Mg2InNbO6 [R3]
functional: LDA
hole effective mass (harmonic mean over directions): 1.775 m_e

ordered BeSe0.5Te0.5 [I-42d]
functional: GGA-PBEsol
hole effective mass (harmonic mean over directions): 0.393 m_e
Hill-averaged shear modulus GH: 46.77 GPa
Young's modulus (Voigt–Reuss–Hill average): 114.4 GPa
c11: 114.1 GPa
c12: 45.96 GPa

Mg2PH [R-3m]
functional: SCAN
remark: doubtful
hole effective mass (harmonic mean over directions): 0.483 m_e

MgGe2I6 [C2/m]
functional: SCAN+rVV10
remark: doubtful
hole effective mass (harmonic mean over directions): 0.877 m_e

Al6P3As2Sb [Pmm2]
functional: HSEsol
remark: doubtful
hole effective mass (harmonic mean over directions): 0.394 m_e

LaBiO2Te [I4mm]
functional: r²SCAN
hole effective mass (harmonic mean over directions): 0.607 m_e

BeCuAuSiSe4 [I-4]
functional: r²SCAN
hole effective mass (harmonic mean over directions): 0.262 m_e
highest zone-center phonon frequency of the computed cell: 492.7 cm-1

CaMg2Se3 [Immm]
functional: GGA-PBEsol
hole effective mass (harmonic mean over directions): 0.382 m_e
Hill-averaged shear modulus GH: 36.47 GPa
Young's modulus (Voigt–Reuss–Hill average): 90.96 GPa
Poisson's ratio (Hill): 0.247
polycrystalline longitudinal sound velocity: 5.137 km s⁻¹

CsCuC2 [P4/mmm]
functional: vdW-DF3-opt2
remark: doubtful
hole effective mass (harmonic mean over directions): 0.767 m_e

Na2Au2SnPbO4 [C2]
functional: GGA-PBEsol
hole effective mass (harmonic mean over directions): 0.498 m_e
Hill-averaged shear modulus GH: 15.26 GPa
Young's modulus (Voigt–Reuss–Hill average): 41.07 GPa
Poisson's ratio (Hill): 0.346
polycrystalline longitudinal sound velocity: 2.762 km s⁻¹

ordered Ga0.375Al0.625Sb [R3m]
functional: GGA-PBEsol
hole effective mass (harmonic mean over directions): 0.100 m_e
Hill-averaged shear modulus GH: 29.81 GPa
Young's modulus (Voigt–Reuss–Hill average): 75.30 GPa
c11: 97.87 GPa
c12: 33.18 GPa

Mg4BiSbAs2O12 [Amm2]
functional: r²SCAN
remark: doubtful
hole effective mass (harmonic mean over directions): 3.155 m_e

Sr2Sb2O5 [C2/m]
functional: N12
remark: doubtful
hole effective mass (harmonic mean over directions): 1.108 m_e

InAl4As3P2 [Imm2]
functional: TASK
hole effective mass (harmonic mean over directions): 0.359 m_e

FrFeF6 [R-3]
functional: GGA-PBEsol
remark: doubtful
hole effective mass (harmonic mean over directions): 3.882 m_e

Sr3Bi2S4Te2 [R-3m]
functional: rVV10
hole effective mass (harmonic mean over directions): 0.732 m_e
Hill-averaged shear modulus GH: 23.75 GPa
Young's modulus (Voigt–Reuss–Hill average): 59.56 GPa
c11: 81.77 GPa
c12: 23.41 GPa

Ga3Al2P3Sb2 [Imm2]
functional: r²SCAN
hole effective mass (harmonic mean over directions): 0.263 m_e

RbCdYCl6 [P312]
functional: r²SCAN
remark: doubtful
hole effective mass (harmonic mean over directions): 5.978 m_e

zinc metasilicate (ZnSiO3) [R-3c]
functional: r²SCAN
hole effective mass (harmonic mean over directions): 1.674 m_e

CsKO [R3m]
functional: GGA-PBEsol
remark: doubtful
hole effective mass (harmonic mean over directions): 4.022 m_e

NaPtPS4 [I4/mcm]
functional: HSE
hole effective mass (harmonic mean over directions): 1.385 m_e
Hill-averaged shear modulus GH: 12.17 GPa
Young's modulus (Voigt–Reuss–Hill average): 30.77 GPa
c11: 18.71 GPa
c12: 12.50 GPa
c13: 7.73 GPa

SrPb2O2Cl2 [C2/m]
functional: vdW-DF-cx
remark: doubtful
hole effective mass (harmonic mean over directions): 3.312 m_e

ordered Na0.25Li1.75O [Imm2]
functional: GGA-PBEsol
hole effective mass (harmonic mean over directions): 1.678 m_e
highest zone-center phonon frequency of the computed cell: 664.3 cm-1

LiNaAl2S4 [I-4]
functional: r²SCAN
remark: doubtful: two programs disagree under PBEsol
hole effective mass (harmonic mean over directions): 1.948 m_e